Calculated properties

RPBE ΔSCF on r²SCAN+rVV10 geometries predicts that a surface W atom (bonded to 10 W, and to N of the adsorbate; 0.1 Å above the adsorbate-free surface's top heavy atom; one of 2 alike) beside the adsorbed product of the step NMe2* → MeN=CH2* + H* (earlier: NMe2 is adsorbed alone) on bare W(110) (coverage 0.88 per nm²) (remark: its lab check passed, but had no case like this; the product may have lower forms) has a W 4f7/2 core-level binding energy relative to EF (calibrated against one experimental peak) of 31.28 eV and an EB(W 4f7/2) − EB(substrate W 4f7/2) of -0.11 eV.